Computed values

Q: What does HISS give for a dangling bond on a Ga atom bonded to three N, with S added, near the interface of SiO2 on the polar orientations of GaN (0.7 Å into the GaN from interface 1, the Ga face, (0001), of GaN against SiO2) (remark: one site in one model; a lower structure may be missing; the passivant also bonds to other atoms; the passivant doesn't stay bonded at the defect; the defect moves or rebonds away from this site; its rebonding leaves an atom further out short of a bond; its depth differs with its charge; the same calculation in HSE06 missed its lab check)?
A: The +5/+1 CTL relative to the GaN VBM is 0.20 eV.

Task: estimate the TASK result for Mg on Ga's site near the interface of Al2O3 on GaN(0001) (3.5 Å into the GaN from interface 1, the Ga face, (0001), of GaN against Al2O3) (remark: one site in one model; one charge is only metastable; involves a charge at which the stack's own anions bond to each other; the same calculation in HSE06 missed its lab check).
Answer: +1/0 CTL relative to the GaN VBM -0.58 eV and +1/-1 CTL relative to the GaN VBM -0.37 eV

Task: estimate the r2SCAN result for a Ga vacancy near the interface of pseudomorphic Al0.25Ga0.75N on GaN(0001) (6.1 Å into the Al0.25Ga0.75N from interface 2, the N face, (000-1), of GaN against Al0.25Ga0.75N, at a site bonded to 4 N) (remark: one site in one model; the same calculation in HSE06 missed its lab check).
Answer: 0/-1 CTL relative to the GaN VBM 0.86 eV, -1/-2 CTL relative to the GaN VBM 1.22 eV and -2/-3 CTL relative to the GaN VBM 1.61 eV

Task: estimate the HSE06 result for an N dangling bond (backed by two Si) with O in place of the N near the interface of Si3N4 on the polar faces of GaN (2.5 Å into the amorphous Si3N4 from interface 2, the N face, (000-1), of GaN against Si3N4) (remark: one site in one model; one charge is only metastable; the glass itself may hold the carrier; its depth differs with its charge; this method missed its lab check).
Answer: 0/-1 CTL relative to the GaN VBM 3.83 eV and 0/-2 CTL relative to the GaN VBM 3.70 eV

Task: estimate the HISS result for an O vacancy with 2 N in place of 2 O beside it near the interface of Al2SiO5 on GaN(0001) (0.8 Å into the amorphous Al2SiO5 from interface 1, the Ga face, (0001), of GaN against Al2SiO5) (remark: one site in one model; involves a charge at which two N have bonded as N2 or its anion; the defect moves or rebonds away from this site; includes a wider rearrangement of the stack; an unsure charge correction; its depth differs with its charge; the same calculation in HSE06 missed its lab check).
Answer: +3/0 CTL relative to the GaN VBM 2.03 eV

Task: estimate the HSE06 result for interstitial O near the HfO2/GaN(0001) interface (5.4 Å into the GaN from interface 2, the N face, (000-1), of GaN against HfO2, bonded to 4 Ga at charge +2, bonded to 2 Ga + 1 N at charge 0) (remark: one site in one model; includes a wider rearrangement of the stack; the defect moves or rebonds away from this site; this method missed its lab check).
Answer: +2/0 CTL relative to the GaN VBM 1.41 eV, distance below the GaN CBM of the Fermi level at which charge states +2 and 0 have equal formation energy 1.80 eV, E(+2/0) − E_V, with E_V of amorphous HfO2 2.04 eV and depth of the (+2/0) defect level below the conduction band edge of amorphous HfO2 3.52 eV

Q: What does r2SCAN give for interstitial H near the interface of pseudomorphic Al0.5Ga0.5N on GaN(0001) (6.3 Å into the Al0.5Ga0.5N from interface 1, the Ga face, (0001), of GaN against Al0.5Ga0.5N, bonded to 1 Ga + 1 N at charge +1, bonded to 1 Al + 2 Ga at charge -1) (remark: one site in one model; one charge is only metastable; the H stays a proton, with its electrons on the stack's own atoms; its depth differs with its charge; the same calculation in HSE06 missed its lab check)?
A: The +1/0 CTL relative to the GaN VBM is 3.10 eV.